Simulation summary

When TlTaO₃ [Pm3̄m] is calculated with r2SCANh, the volume is 13.1 Å³/atom.
We ran r²SCAN on CdInGaGeN4 [Pc] and found that its density is 6.67 g/cm³ and its cohesive energy is 3.86 eV/atom.
We ran r²SCAN on ZrCuSiAs-type LaMnAsO [P4/nmm] and found that its magnetic moment is 0.00 μB/atom.
When BaNbO2N [Pmc21] is calculated with r2SCANh, the volume is 14.4 Å³/atom.
We ran r²SCAN on the (3 0 1) face of Ca₄Ta₆O₁₉ [I23] and found that its surface energy is 1.05 J/m2.
We ran r²SCAN on Rb₂KBi₃O₉ [P4/mmm] and found that its density is 7.21 g/cm³, its energy above competing phases is 81 meV/atom, its cohesive energy is 3.51 eV/atom and its states at Fermi level is 0.43 per eV per atom.
We ran HSE on AgGaGe₂P₄ [I4̄2m] and found that its computed band gap is 0.52 eV.
When Li₅ErO₄ [P2/m] is calculated with a learned potential, on a structure that the potential relaxed and DFT didn't, the volume by a learned potential, on a structure that it relaxed and DFT didn't is 9.55 Å³ per atom, the formation energy by a learned potential, on a structure that it relaxed and DFT didn't is -2.524 eV per atom and the energy above rivals by a learned potential, on a structure that it relaxed and DFT didn't is 36 meV per atom.
We ran phonons at Γ and the response to a field (r2SCAN+rVV10) on tetragonal thallium indium selenide (temperature: 600, bands: hse06, carriers: electrons, doping: 19) and found that its static permittivity, as AMSET was given it is 29.1 and its polar phonon's effective energy is 12 meV.
We ran r²SCAN on the (1 0 0) face of lithium metavanadate [C2/c] (remark: perhaps lowered by a distortion) and found that its surface energy is 0.41 J/m2.
When the (011) surface of GeF2 [P212121] is calculated with r2SCAN+D4, the surface energy is 0.20 J/m2.
We ran r2SCAN+rVV10, for the best-conducting or the mean polarisation on PoTe [Fm3̄m] and found that its energy of the lowest plasmon for the best-conducting or the mean polarisation is 5.42 eV.
We ran r²SCAN on LiTi₃Pd₂O [Fd3̄m] (remark: the magnetic order is undecided) and found that its largest atomic moment is 0.09 μB, its magnetisation is 0.07 T, its size of the spin polarisation at Fermi level is 8 % and its lead of parallel spins over the best other order is 0.0 meV per magnetic atom.
We ran Boltzmann equation in r2SCAN+rVV10 on chalcopyrite MgSnAs2 [I-42d] (temperature: 300) and found that its mean lattice thermal conductivity in r2SCAN with dispersion forces at 300 K is 13.1 W/(m K), its lattice thermal conductivity in its worst direction at 300 K by the Boltzmann equation in r2SCAN is 12.89 W/(m K), its ratio of the best direction's lattice thermal conductivity to the worst's at 300 K by the Boltzmann equation in r2SCAN is 1.05, its mean width of the phonons, as a share of their frequency, at 300 K by the Boltzmann equation in r2SCAN is 0.77 % and its share of the lattice thermal conductivity that is tunnelling between modes at 300 K by the Boltzmann equation in r2SCAN is 0.93 %.
When CsLi₂I₃ [Pnma] (temperature: 300) is calculated with Boltzmann equation in PET-MAD, on a structure that the potential relaxed and DFT didn't, the mean width of the phonons, as a share of their frequency, at 300 K by the Boltzmann equation in a learned potential is 15.97 %.
We ran r2SCAN+U on sodium cuprate(III) [Pnnm] and found that its bulk modulus is 74 GPa.
We ran r2SCAN+rVV10 on Ho₃AsSeS [C2/m] and found that its shear modulus is 57 GPa and its Young's modulus is 141 GPa.
We ran HSE06+D3 on BaZn₂Sb₂ [Pnma] and found that its magnetic moment is 0.00 μB/atom.
When TlCu₃In₆SiTe₁₃ [P1] (temperature: 300) is calculated with r2SCAN+rVV10, the lattice thermal conductivity in its best direction at 300 K by the Boltzmann equation in r2SCAN is 0.38 W/(m K), the mean lattice thermal conductivity with one isotope of each element at 300 K by the Boltzmann equation in r2SCAN is 0.34 W/(m K), the share of the heat-carrying phonons' scattering that is by four-phonon collisions at 300 K by the Boltzmann equation in r2SCAN is 22.9 %, the free path beyond which half of the heat is carried at 300 K by the Boltzmann equation in r2SCAN is 16.3 nm, the lattice thermal conductivity along a at 300 K by the Boltzmann equation in r2SCAN is 0.35 W/(m K) and the lattice thermal conductivity along b at 300 K by the Boltzmann equation in r2SCAN is 0.37 W/(m K).
We ran r²SCAN on Pb₇Bi₄Te₁₃ [P1̄] (temperature: 600, carriers: electrons, doping: 19) and found that its computed band gap with spin-orbit coupling is 0.22 eV.
We ran r²SCAN on ScHfZrN₃ [I4mm] and found that its magnetic moment is 0.00 μB/atom.
We ran r2SCAN+rVV10 on the (3 2 1) face of AgTe₃ [Im3̄m] and found that its surface energy is 0.43 J/m2.
When Na2TlW2Mo2O12 [Cm] is calculated with r²SCAN, the computed least direct gap is 0.06 eV.
We ran r²SCAN on Ti₃V₂O₆ [C2/m] and found that its magnetic moment is 0.18 μB/atom.